ClScTe in Cccm | r2SCAN+rVV10 | magnetization M: 0.00 μB per atom
Te4Zn3 in C2 | r2SCAN+rVV10 with independent particles and r2SCAN+rVV10's gap | high-frequency dielectric constant ε∞ in the independent-particle approximation: 9.75 | spread in the absorption edge across light polarizations: 0.10 eV
CaAuSi in P63/mmc | r2SCAN+rVV10 | signed spin polarisation of the current (majority +, minority −): -14 % | vF (rms): 7.33 10⁵ m/s | minimum plasma energy ħω_p over all directions: 3.58 eV | electron mean free path–resistivity product λρ_0: 15.3 10⁻¹⁶ Ω m² | ρλ along the best axis: 13.1 10⁻¹⁶ Ω m² | resistivity times electron mean free path along the axis where the product is largest: 23.2 10⁻¹⁶ Ω m²
SrGaH5 in R-3c | r2SCAN+rVV10 | formation energy per atom: -0.30 eV per atom
As2In2Sr in P6_3/mmc | r2SCAN | average volume per atom: 28.5 Å³ per atom
ScSI in Pmmn | r2SCAN+rVV10 | average volume per atom: 29.5 Å³ per atom
H2LaNiP in P6_3/mmc | r2SCAN | average volume per atom: 12.4 Å³ per atom
Pa3Sb4 in I-43d | PBEsol | crystallographic density Dx: 10.67 g/cm^3 | DOS at EF: 2.08 per eV per atom